Formula, Theory, Remark, Thermochemical threshold Eth(0 K) [eV]
the gas-phase dissociative electron attachment e⁻ + ScH2(OH) → ScH2 + OH⁻, PBE0-D3(BJ)//ωB97X-D3(BJ), not checked against measurements, 3.85